Calculations on orthorhombic V<sub>6</sub>MoRh [Cmmm, #65] with r²SCAN yield an unscreened plasma energy of the conduction electrons of 5.15 eV, a lowest principal unscreened plasma frequency of 4.91 eV, a lowest plasmon energy ħω_pl of 10.66 eV, a localized surface plasmon resonance quality factor −ε<sub>1</sub>/ε<sub>2</sub> at 633 nm of 0.15, a solar absorptivity of the opaque material of 33 % and a VLT (10 nm film) of 16 %.
Calculations on trigonal YAlIrO<sub>6</sub> [P-31c, #163] with r²SCAN yield a mean net atomic charge of Y from Bader analysis of 2.35 e, a mean net atomic charge of Al from Bader analysis of 2.59 e, a mean net atomic charge of Ir from Bader analysis of 2.30 e and a mean net atomic charge of O from Bader analysis of -1.20 e.
Calculations on orthorhombic LaRhCu<sub>4</sub> [Cmmm, #65] with r²SCAN yield a plasma energy of 4.35 eV, a root-mean-square Fermi velocity of 6.09 ×10⁵ m/s, a ρ·λ of 16.6 ×10⁻¹⁶ Ω m², a minimum unscreened plasma frequency of 3.06 eV, an ω<sub>p</sub>,max of 5.64 eV and a product of bulk resistivity and mean free path (ρ<sub>0λ</sub>) along the optimal axis of 10.1 ×10⁻¹⁶ Ω m².
With r2SCAN+rVV10, we obtain for ScIBr3 [P-1] an occupation n_3d per Sc atom of 1.6, an occupation n_5p per I atom of 5.0, a centroid of the occupied I 5p PDOS (E<sub>VBM</sub> = 0) of -1.53 eV, an occupation n_4p per Br atom of 5.4 and a centroid of the occupied Br 4p PDOS (E<sub>VBM</sub> = 0) of -2.42 eV.